Calculated properties

r2SCAN meta-GGA predicts that rhombohedral BiO3Sr (R3) (for T = 300 K) has a 3rd-order/2nd-order force ratio in percent for thermal displacements with classical statistics of 16, a percentage contribution of four-phonon processes to the scattering of heat-carrying phonons of 8 and a coherence contribution to lattice thermal conductivity in percent of 18. r2SCAN meta-GGA predicts that tetragonal GeMgP2 (I-42d) (for T = 600 K) has a 3rd-order/2nd-order force ratio in percent for thermal displacements with classical statistics of 24, a percentage contribution of four-phonon processes to the scattering of heat-carrying phonons of 13 and a coherence contribution to lattice thermal conductivity in percent of 2. r2SCAN meta-GGA gives triclinic HfO4Ti (P1) (for T = 600 K) a 3rd-order/2nd-order force ratio in percent for thermal displacements with classical statistics of 20, a percentage contribution of four-phonon processes to the scattering of heat-carrying phonons of 7 and a coherence contribution to lattice thermal conductivity in percent of 40. r2SCAN+rVV10 gives monoclinic AsCuO4 (C2/m) (for T = 300 K) a 3rd-order/2nd-order force ratio in percent for thermal displacements with classical statistics of 13, a percentage contribution of four-phonon processes to the scattering of heat-carrying phonons of 5 and a coherence contribution to lattice thermal conductivity in percent of 0.00.